Compound; System; Theory; Remark; Result
amine-functionalized monoclinic HfO2(001) bearing 3.8 bridging NH2 and 3.8 bridging OH groups per square nanometer; HfCl4 adsorbed, supercell area of 1.06 nm²; r2SCAN+rVV10; "not checked against measurements; the slab has a lower form"; molecular adsorption energy (negative if bound) -2.40 eV
a-SiO2 with a surface OH coverage of 4.1 per nm²; "reaction O-H* + Ni(dmap)2 → O-Ni(dmap)* + Hdmap (Ni(dmap)2 = bis(1-dimethylamino-2-propoxo)nickel) at a full inhibitor layer of (dimethylamino)trimethylsilane (bound by SiMe3(NMe2) + H* → SiC3H9* + C2H7N; 2.8 per nm²), less one molecule per cell,, supercell area of 1.45 nm²"; optB88-vdW//r2SCAN+rVV10; "not checked against measurements; one patch of a glass that a learned potential made; the slab has a lower form"; reaction energy (from the separated reactants to the separated products) 0.56 eV
bare W(110); "reaction [C6H5O3P]H* + HfCl4 → [C6H5O3P]HfCl3* + HCl at a full inhibitor layer of phenylphosphonic acid (bound by PhPO3H2 → PC6H6O3* + ½ H2; 2.0 per nm²), 1.48 nm² cell"; r2SCAN+rVV10; -; "Bader charge of the reacting O atom at the transition state -1.44 e; Bader charge of the reacting H atom at the transition state 0.47 e; Bader charge of the reacting Hf atom at the transition state 2.52 e; Bader charge of the reacting Cl atom at the transition state -0.51 e"
TiN(100) (clean surface); "reaction [C6H9]* + RuO4 → [C6H9]O2RuO2* at a full inhibitor layer of 1-hexyne (bound by BuCCH → C6H9* + ½ H2; 5.6 per nm²), less one molecule per cell,, supercell area of 1.78 nm²"; r2SCAN+rVV10; "not checked against measurements; an unconfirmed saddle; its electronic state is in doubt; other bonds change too"; transition-state energy (relative to the separated reactants) -4.82 eV